Relaxed structures from a DFT study of a CuInP2S6-type monolayer of AgInP2Se6

They can include metastable forms, forms that only their symmetry keeps from distorting, and reference structures, such as a clean host or a free molecule. Many lattices were held, and may come from another functional.

A free-standing sheet (1 Ag, 1 In, 2 P and 6 Se atoms), relaxed in r2SCAN+rVV10:
10
Lattice="5.6203 -3.2449 0 5.6203 3.2449 0 0 0 18" pbc="T T F"
Se 5.688 -1.147 7.237
Se 9.39 -0.988 7.236
Se 7.401 2.138 7.235
P 0 0 7.872
Ag 3.747 0 9.009
In 7.494 0.001 9
P 0 -0.001 10.134
Se 7.4 -2.135 10.769
Se 9.389 0.984 10.77
Se 5.693 1.148 10.769

A free-standing sheet (1 Ag, 1 In, 2 P and 6 Se atoms), relaxed in r2SCAN+rVV10 with the lattice free:
10
Lattice="5.6203 -3.2449 0 5.6203 3.2449 0 0 0 18" pbc="T T F"
Se 5.691 -1.148 7.234
Se 9.39 -0.987 7.234
Se 7.401 2.136 7.234
P 0 0 7.869
Ag 3.747 0 9
In 7.494 0 9
P 0 0 10.131
Se 7.401 -2.136 10.767
Se 9.39 0.987 10.767
Se 5.691 1.148 10.767

A free-standing sheet (1 Ag, 1 In, 2 P and 6 Se atoms), relaxed in r2SCAN:
10
Lattice="5.6517 -3.263 0 5.6517 3.263 0 0 0 18" pbc="T T F"
Se 5.724 -1.164 7.24
Se 9.449 -0.984 7.239
Se 7.431 2.151 7.238
P 0 0 7.872
Ag 3.768 0 9.012
In 7.536 0.001 9
P 0 -0.001 10.134
Se 7.43 -2.147 10.767
Se 9.447 0.979 10.768
Se 5.731 1.164 10.766

A free-standing sheet (1 Ag, 1 In, 2 P and 6 Se atoms), relaxed in r2SCAN with the lattice free:
10
Lattice="5.6517 -3.263 0 5.6517 3.263 0 0 0 18" pbc="T T F"
Se 5.728 -1.165 7.236
Se 9.448 -0.983 7.236
Se 7.431 2.148 7.236
P 0 0 7.869
Ag 3.768 0 9
In 7.536 0 9
P 0 0 10.131
Se 7.431 -2.148 10.764
Se 9.448 0.983 10.764
Se 5.728 1.165 10.764

A free-standing sheet (1 Ag, 1 In, 2 P and 6 Se atoms), relaxed in PBEsol:
10
Lattice="5.5827 -3.2232 0 5.5827 3.2232 0 0 0 18" pbc="T T F"
Se 5.619 -1.112 7.244
Se 9.319 -1.022 7.243
Se 7.39 2.137 7.242
P 5.582 -3.223 7.871
Ag 3.725 -0.001 9.029
In 7.444 0.001 8.988
P 0 0 10.133
Se 7.38 -2.116 10.761
Se 9.308 1.001 10.762
Se 5.644 1.113 10.762

A free-standing sheet (1 Ag, 1 In, 2 P and 6 Se atoms), relaxed in PBEsol with the lattice free:
10
Lattice="5.5827 -3.2232 0 5.5827 3.2232 0 0 0 18" pbc="T T F"
Se 5.632 -1.114 7.241
Se 9.314 -1.012 7.241
Se 7.385 2.126 7.241
P 0 0 7.869
Ag 3.722 0 9
In 7.444 0 9
P 0 0 10.131
Se 7.385 -2.126 10.759
Se 9.314 1.012 10.759
Se 5.632 1.114 10.759

A free-standing sheet (1 Ag, 1 In, 2 P and 6 Se atoms), relaxed in LDA with the lattice free:
10
Lattice="5.5219 -3.1881 0 5.5219 3.1881 0 0 0 18" pbc="T T F"
Se 5.45 -1.084 7.38
Se 1.858 -0.99 7.38
Se 3.736 2.074 7.38
P 0 0 7.992
In 7.363 0 8.996
Ag 3.681 0 9.357
P 0 0 10.245
Se 7.272 -2.013 10.863
Se 9.151 0.928 10.863
Se 5.665 1.085 10.863

A free-standing sheet (1 Ag, 1 In, 2 P and 6 Se atoms), relaxed in LDA:
10
Lattice="5.5219 -3.1881 0 5.5219 3.1881 0 0 0 18" pbc="T T F"
Se 5.438 -1.084 7.263
Se 1.86 -0.982 7.26
Se 3.739 2.066 7.262
P 11.042 0 7.873
In 7.362 0 8.866
Ag 3.687 0 9.259
P 0 0.001 10.126
Se 7.268 -2.005 10.741
Se 9.146 0.919 10.744
Se 5.677 1.087 10.745

A free-standing sheet (1 Ag, 1 In, 2 P and 6 Se atoms), relaxed in LDA with the lattice free:
10
Lattice="5.5243 -3.1895 0 5.5243 3.1895 0 0 0 18" pbc="T T F"
Se 5.561 -1.086 7.254
Se 9.209 -1.02 7.254
Se 7.328 2.106 7.254
P 0 0 7.873
Ag 3.683 0 9
In 7.366 0 9
P 0 0 10.127
Se 7.328 -2.106 10.746
Se 9.209 1.02 10.746
Se 5.561 1.086 10.746

A free-standing sheet (1 Ag, 1 In, 2 P and 6 Se atoms), relaxed in LDA:
10
Lattice="5.5219 -3.1881 0 5.5219 3.1881 0 0 0 18" pbc="T T F"
Se 5.559 -1.086 7.253
Se 9.204 -1.021 7.254
Se 7.324 2.104 7.253
P 0 0 7.873
Ag 3.682 0 9
In 7.362 0 9
P 0 0 10.127
Se 7.324 -2.104 10.747
Se 9.204 1.021 10.746
Se 5.559 1.086 10.747

A free-standing sheet (1 Ag, 1 In, 2 P and 6 Se atoms), relaxed in LDA while held at one point of the path of reversal:
10
Lattice="5.5219 -3.1881 0 5.5219 3.1881 0 0 0 18" pbc="T T F"
Se 5.558 -1.084 7.257
Se 9.203 -1.019 7.255
Se 7.323 2.106 7.255
P 5.521 -3.188 7.875
Ag 3.685 -0.001 9.002
In 7.363 0 9.002
P 0 0 10.129
Se 7.325 -2.106 10.748
Se 9.204 1.018 10.75
Se 5.559 1.085 10.749

A free-standing sheet (2 Ag, 2 In, 4 P and 12 Se atoms), relaxed in LDA:
20
Lattice="5.5219 -3.1881 0 11.0438 6.3762 0 0 0 18" pbc="T T F"
Se 5.557 -1.085 7.254
Se 9.205 -1.02 7.253
Se 7.325 2.106 7.253
Se 11.081 2.103 7.253
Se 14.726 2.169 7.253
Se 12.847 5.293 7.254
P 0 0 7.873
P 5.522 3.188 7.873
Ag 3.678 0 9.001
In 7.362 0 8.998
Ag 9.205 3.186 9.001
In 12.885 3.188 9
P 0 0 10.127
P 5.522 3.188 10.127
Se 7.324 -2.103 10.747
Se 9.204 1.019 10.746
Se 5.56 1.085 10.747
Se 12.847 1.083 10.747
Se 14.726 4.207 10.747
Se 11.081 4.273 10.746

A free-standing sheet (2 Ag, 2 In, 4 P and 12 Se atoms), relaxed in LDA:
20
Lattice="5.5219 -3.1881 0 11.0438 6.3762 0 0 0 18" pbc="T T F"
Se 5.45 -1.084 7.259
Se 1.858 -0.99 7.259
Se 3.736 2.074 7.259
Se 10.972 2.104 7.259
Se 7.38 2.198 7.259
Se 9.258 5.262 7.259
P 0 0 7.871
P 5.522 3.188 7.871
In 7.363 0 8.875
In 12.884 3.188 8.875
Ag 3.681 0 9.235
Ag 9.203 3.188 9.235
P 0 0 10.123
P 5.522 3.188 10.123
Se 7.272 -2.013 10.741
Se 9.151 0.928 10.741
Se 5.665 1.085 10.741
Se 12.794 1.175 10.741
Se 14.673 4.116 10.741
Se 11.187 4.273 10.741
